Calculated properties

optPBE-vdW predicts that FePt [Amm2, #38] has a density of electronic states g(E) within roughly 0.2 eV on either side of the Fermi level of 0.857 states/eV per atom, a spin polarisation near the Fermi level of -61.62 % and a largest single-site spin moment (m_max) of 2.907 μ_B. As measured, FePt (CuAuI type, P4/mmm) has an ordered moment of 2.8 μB (for Fe, 300 K, ordered, moment parallel to c, neutron diffraction).

rSCAN predicts that TiMoTaC3 [P3m1, #156] has a density of electronic states g(E) within roughly 0.2 eV on either side of the Fermi level of 0.390 states/eV per atom.

SG4 gives BeCd3S2Te2 [R3m, #160] a GH of 16.79 GPa, an E_Hill of 45.58 GPa, an elastic stiffness coefficient c11 of 78.38 GPa, an elastic stiffness coefficient c12 of 37.66 GPa, an elastic stiffness coefficient c13 of 37.30 GPa and an elastic stiffness coefficient c33 of 100.8 GPa.

r²SCAN+D3(BJ) predicts that VS2 [Pa-3, #205] has a Debye temperature from elastic constants of 546.5 K.